* Ni3Sb/cadmium sulfide (0001) metal-semiconductor junction: r2SCAN interfacial energy γ 0.23 J/m^2
* cobalt(II) oxide (100) with a V3B4(001) overlayer: r²SCAN+rVV10 with HSE06 band edges (remark: this method failed a lab check: a barrier's change between two metals on one substrate) n-type SBH 1.97 eV, p-type SBH 1.64 eV
* molybdenum disilicide (001) on a Cu2HgSiS4(110) substrate: r²SCAN+rVV10 shortest nearest-neighbour distance across the interface 2.23 Å, interfacial dipole 0.11 eV
* aluminum(100) contact to 1L-InSe: r²SCAN+rVV10 with HSE06 band edges (remark: this method failed a lab check: a barrier's change between two contacts, against spectra) n-type SBH 0.357 eV, p-type SBH 2.055 eV
* palladium diarsenide (100) on a HfPdSn(100) substrate: r²SCAN+rVV10 shortest nearest-neighbour distance across the interface 2.56 Å, interfacial dipole 0.95 eV
* sodium sulfide (110)/ScPdSb(110): r²SCAN+rVV10 with HSE06 band edges VBO (Na2S − ScPdSb) -2.87 eV, CBO (Na2S − ScPdSb) 0.32 eV
* Pb_Ge or Pb_Si at the Si0.5Ge0.5/Si(001) interface, at a coverage of 1.69 × 10¹⁴ atoms cm⁻²: HSE06 (remark: the alloy is an ordered stand-in) substitutional impurity energy in the bulk of the silicon, referenced to the principal interfacial site 0.05 eV, relative energy E_rel on a lattice site in the 1st atomic plane of Si (main interface site taken as zero) 0.00 eV, energy difference ΔE (Ge site in the 2nd Si0.5Ge0.5 atomic plane minus main interfacial site) 0.01 eV, E_rel (Si site, Si0.5Ge0.5 interior, main interface site = 0) 0.01 eV
* tantalum nitride (10-11) (P-62m) on a tungsten trioxide (001) substrate: r²SCAN+rVV10 (remark: this method failed a lab check: work of separation) work per unit area to separate the interface into two free surfaces 2.14 J/m^2
* ruthenium(0001) contact to 1L-antimonene: r²SCAN+rVV10 with HSE06 band edges (remark: this method failed a lab check: a barrier's change between two contacts, against spectra) n-type SBH 0.895 eV, p-type SBH 0.575 eV
* F-43m InSb(110) on P213 OsSi(110): r²SCAN+rVV10 with HSE06 band edges VBO (InSb − OsSi) -0.60 eV, CBO (InSb − OsSi) -1.31 eV
* Ag(001) on TeO2(101) (paratellurite structure): r²SCAN+rVV10 (remark: this method failed a lab check: a work of adhesion's change between two substrates) reversible work per unit area to separate the interface into two free surfaces 0.61 J/m^2, interfacial work of adhesion (bounded above by 2γ of the metal) 0.61 J/m^2, equilibrium wetting angle θeq 122 deg
* rhenium/AlGaAs2(001) metal-semiconductor junction: r2SCAN interfacial energy γ 1.60 J/m^2
* NbCr2/silicon(110) metal-semiconductor junction: r²SCAN with HSE06 band edges (remark: this method failed its lab check) n-type SBH 0.34 eV, p-type SBH 0.78 eV
* terbium/aluminum antimonide (001) metal-semiconductor junction: r²SCAN with HSE06 band edges (remark: this method failed a lab check: a barrier's change between two contacts on one III–V crystal; this method failed a lab check: a barrier's change between two nitrides or other such compounds on Si or Ge; 4f levels left out) n-type SBH 0.53 eV, p-type SBH 1.04 eV
* Fe(110) on Bi2O3(−101) (bismite structure): r²SCAN+rVV10 with HSE06 band edges n-type SBH 1.46 eV
* cubic cadmium sulfide (100)/zinc aluminum telluride (100): r²SCAN+rVV10 with HSE06 band edges VBO (CdS − ZnAl2Te4) -1.13 eV, CBO (CdS − ZnAl2Te4) -1.21 eV